Calculated properties

At the LDA level, polar orthorhombic (Pca21) HfO2 with Cr on 18.8% of the cation sites and compensating vacancies on 4.69% of the O sites (mechanically free, single Hf26Cr6O61 SQS, monodomain, long axis as 1, polarization as 3, sign of P taken from the fluorite reference) (remark: not checked against measurements) shows a piezoelectric constant e33 of -1.46 C/m², a piezoelectric constant e31 of -0.46 C/m², a piezoelectric constant e32 of -0.89 C/m², a piezoelectric constant e15 of -0.28 C/m² and a piezoelectric constant e24 of 0.50 C/m².

According to PBEsol, wurtzite AlN with Lu on 33.3% of the cation sites ((0001) film at +3% biaxial strain, one quasi-random Al32Lu16N48 cell, single domain) (remark: not checked against measurements) has a piezoelectric constant e33 of 3.14 C/m², a piezoelectric constant e31 of -0.71 C/m², a piezoelectric constant e15 of -0.12 C/m² and a piezoelectric constant e31,f of a clamped film of -3.02 C/m².

At the HSE06 level, polar orthorhombic (Pca21) ZrO2 with Se on 6.25% of the anion sites (0 GPa, relaxed Zr32O60Se4 supercell, single domain, 1-axis on the long axis, 3-axis on the polarization vector as defined from cubic fluorite) (remark: not checked against measurements) shows a piezoelectric constant e33 of -2.08 C/m², a piezoelectric constant e31 of -2.12 C/m², a piezoelectric constant e32 of -1.51 C/m², a piezoelectric constant e15 of -0.30 C/m² and a piezoelectric constant e24 of 0.22 C/m².

At the r²SCAN level, polar orthorhombic (Pca21) ZrO2 with Ca on 3.12% of the cation sites and compensating vacancies on 1.56% of the O sites ((111) film at +2% biaxial strain, one quasi-random Zr31CaO63 cell, single domain, axis 1 the long one and 3 along the polarization as counted from fluorite) (remark: not checked against measurements) shows a piezoelectric constant e33 of -1.19 C/m², a piezoelectric constant e31 of -2.34 C/m², a piezoelectric constant e32 of -2.04 C/m², a piezoelectric constant e15 of -0.38 C/m² and a piezoelectric constant e24 of 0.75 C/m².

At the r2SCAN+rVV10 level, wurtzite GaN with Ca on 8.33% of the cation sites and Ta on 4.17% of the cation sites (stress-free, one quasi-random Ga42Ca4Ta2N48 cell, single domain) (remark: not checked against measurements) shows a piezoelectric constant e33 of 1.01 C/m², a piezoelectric constant e31 of -0.44 C/m², a piezoelectric constant e15 of -0.30 C/m² and a piezoelectric constant e31,f of a clamped film of -0.79 C/m².

At the r2SCAN+rVV10 level, polar orthorhombic (Pca21) ZrO2 with Gd on 6.25% of the cation sites and F on 3.12% of the anion sites (stress-free, one quasi-random Zr30Gd2O62F2 cell, single domain, axis 1 the long one and 3 along the polarization as counted from fluorite) (remark: not checked against measurements) shows a piezoelectric constant e33 of -1.58 C/m², a piezoelectric constant e31 of -1.58 C/m², a piezoelectric constant e32 of -1.75 C/m², a piezoelectric constant e15 of -0.23 C/m² and a piezoelectric constant e24 of 0.76 C/m².

At the LDA level, gallium- and lanthanum-codoped wurtzite AlN, with 4.17% and 4.17% of cation sites occupied, respectively (zero stress, single Al44Ga2La2N48 SQS, monodomain state) (remark: not checked against measurements) shows a piezoelectric constant e33 of 1.64 C/m², a piezoelectric constant e31 of -0.64 C/m², a piezoelectric constant e15 of -0.47 C/m² and a piezoelectric constant e31,f of a clamped film of -1.17 C/m².

At the r²SCAN level, wurtzite GaN with Zn on 4.17% of the cation sites and Sn on 4.17% of the cation sites (stress-free, one quasi-random Ga44Zn2Sn2N48 cell, single domain) (remark: not checked against measurements) shows a piezoelectric constant e33 of 0.77 C/m², a piezoelectric constant e31 of -0.42 C/m², a piezoelectric constant e15 of -0.29 C/m² and a piezoelectric constant e31,f of a clamped film of -0.61 C/m².